Calculated properties

* Cu12K4Se11 [I-42m]: r2SCAN+rVV10 net magnetization 0.00 μ_B/atom
* lithium nitrate (LiNO3) [R-3c]: r2SCAN+rVV10 net magnetization 0.00 μ_B/atom
* Sc2TiAg3C2 [R-3m]: DFT (r2SCAN) net magnetization 0.00 μ_B/atom
* SrGe2O [P63mc]: DFT (r2SCAN) net magnetization 0.00 μ_B/atom
* rhenium selenide sulfide (ReSeS) [F-43m]: DFT (r2SCAN) net magnetization 0.00 μ_B/atom
* Hf2Zr2CN3 [R-3m]: DFT (r2SCAN) net magnetization 0.00 μ_B/atom
* tin(II) oxide (SnO) [P2_1/c]: r2SCAN+rVV10 net magnetization 0.00 μ_B/atom
* lithium tetrasilicate (Li2Si4O9) [R3]: r2SCAN+rVV10 net magnetization 0.00 μ_B/atom